DFT results

* hexagonal barium sulphate (P6₂22), compare: structure: RPBE E_g (RPBE) 5.06 eV
* orthorhombic Cr₃SiP₂ (Pnma), compare: mixture: RPBE E_g (RPBE) 0.00 eV